Computed values

1. CuInSn2 in P4/mmm, (110) surface, 4.5 Å film: HSEsol calculated energy gap 0.0 eV
2. Sc4GeS3 in I4/mmm, (100) surface, 7.8 Å film: r2SCAN (remark: doubtful) density of electronic states g(E) within roughly 0.2 eV on either side of the Fermi level 0.332 states/eV per atom
3. HfSSe₃Ti in Pm, atomically thin sheet, 2L: HSE06+D3(BJ) (remark: doubtful) calculated smallest direct gap 0.713 eV
4. BaIr in R-3m: r2SCAN (remark: doubtful) density of electronic states g(E) within roughly 0.4 eV on either side of the Fermi level 0.790 states/eV per atom, spin polarization near the Fermi level -19.08 %
5. iron (111) in Fm3̄m, thickness t = 7.9 Å: LDA density of electronic states g(E) within roughly 0.2 eV on either side of the Fermi level 2.211 states/eV per atom
6. GaInSn₂ in P4/mmm, indium-site zinc, 1 out of 8: r2SCAN (remark: doubtful: the cells may differ in a second way, such as a distortion that only some of them made, so their differences needn't come from the stated change) density of electronic states g(E) within roughly 0.4 eV on either side of the Fermi level 0.451 states/eV per atom
7. CoPd (112̄0) in P6̄m2, thickness t = 4.0 Å: r2SCAN net magnetic moment μ 1.2 Bohr magnetons per atom
8. Cs2VF4 in I4/mmm, (001) surface, 21.9 Å film: HSE06 (remark: not the ground state) ionization energy 2.1 eV
9. Pd3AgTe in P21/m: PET-OMat-S (machine-learned potential) (remark: without LO-TO splitting) highest optical phonon frequency at Γ 170 cm-1
10. Ga₅IrTi in P4/mmm: PBEsol single-crystal elastic constant C33 190.7 GPa, single-crystal elastic constant C44 45.72 GPa, polycrystalline Poisson's ratio ν (Hill average) 0.346
11. Cr₂MoN₄Nb in P3m1, neutral nitrogen self-interstitial, 32-site supercell: r2SCAN (remark: doubtful: the cells may be in different spin or electronic states, so their differences needn't come from the stated change) density of electronic states g(E) within roughly 0.4 eV on either side of the Fermi level 0.380 states/eV per atom, net spin magnetization integrated over the cell 8.571 Bohr magnetons
12. Mo₂S₅Se₃W₂ in Cm, molybdenum-site indium (next to 3 S and 3 Se), 1 out of 4: B3LYP net spin magnetization integrated over the cell 1 Bohr magnetons, maximum local spin moment 0.158 Bohr magnetons